DFT results

At the RPBE//r2SCAN+rVV10 level, the reaction Zr(NH3)* + NH3(g) → Zr(NH3)2* at a top Zr atom (originally bonded to 6 F; already out on the surface, 6.4 Å from its lattice site) on fluorinated m-ZrO2(-111), F areal density 18.0 × 10¹⁴ cm⁻² (1.33 nm² cell of a rebuilt version of the surface) (remark: not checked against measurements; includes a rearrangement of the surface; the last uptake includes an O atom's return to its site; the surface has many rebuilt forms, and lower ones may exist; the surface is metastable, as it has a lower form) shows a reaction energy of the ligand's uptake of -1.57 eV.

According to HSE06-D3(BJ)//r2SCAN+rVV10, the reaction GaBr* + F* + HBr(g) → GaBr2* + HF(g) at a top Ga atom (originally bonded to 6 F) on six-coordinated surface site of GaF3(01-12) (2.01 nm² slab cell) (remark: not checked against measurements; a state may be metastable) has a reaction energy of the ligand's uptake of -0.09 eV.

At the rev-vdW-DF2//r2SCAN+rVV10 level, the reaction Hf(OCH3)3* + F* + Si(CH3)3(OCH3)(g) → Hf(OCH3)4* + SiF(CH3)3(g) at the added Hf atom (originally bonded to 6 F) on HfF4(100) slab with one more HfF4 unit (1.52 nm² slab cell) (remark: not checked against measurements) shows a reaction energy of the ligand's uptake of 0.03 eV.

According to rev-vdW-DF2//r2SCAN+rVV10, the reaction Sc* + F* + HI(g) → ScI* + HF(g) at a top Sc atom (originally bonded to 6 F) on six-coordinated surface site of ScF3(100) (1.62 nm² slab cell) (remark: not checked against measurements) has a reaction energy of the ligand's uptake of 0.30 eV.